{"compound": "Au4BaGa", "space_group": "P6/mmm", "method": "DFT (PBE)", "remark": "doubtful: it includes the strain energy of another functional's geometry", "BaGa5–BaAu5 mixing energy (P6/mmm endmembers as reference) [meV atom⁻¹]": -60.26}